{"formula": "Mn at the bcc Mo Σ17 (530)[001] symmetric tilt grain boundary", "case": "most stable interstitial site, one solute atom per 0.87 nm²", "xc": "DFT (r2SCAN)", "remark": "this method missed its lab check", "solute binding energy relative to a substitutional site in bulk Mo, negative if bound [eV]": 0.18}